Task: estimate the AFQMC on cohesion (against r²SCAN) result for Te (P3121).
Answer: auxiliary-field quantum Monte Carlo correction to the cohesive energy 0.11 eV per atom

Task: estimate the DFT-HSE06 result for orthorhombic KSi2N3 (Cmc21).
Answer: computed VBM–CBM gap 5.06 eV